First-principles data

| crystal | symmetry | case | method | result |
|---|---|---|---|---|
| ZrRh2Pt | P4/mmm | (001) surface, ending in 2 Rh over ZrPt | r2SCAN meta-GGA | work function 4.7 eV |
| Au2Nb | P6/mmm | (10-11) slab, Au-terminated, with Nb beneath | r2SCAN meta-GGA | γ_surf 1.7 J/m2 |
| CuZrGeP | P4/nmm | (100) slab, CuZrGeP-terminated, with CuZrGeP beneath | r2SCAN meta-GGA | outward relaxation of surface Zr atoms relative to the slab center -0.25 angstrom; outward relaxation of surface Cu atoms relative to the slab center -0.21 angstrom; outward relaxation of surface Ge atoms relative to the slab center 0.13 angstrom; outward relaxation of surface P atoms relative to the slab center 0.01 angstrom |
| La4As2O3S6 | Iba2 | (100) slab, AsS-terminated, with S, S and La beneath, from the bulk band edges | HSE06 hybrid DFT | E_vac − E_VBM 7.0 eV |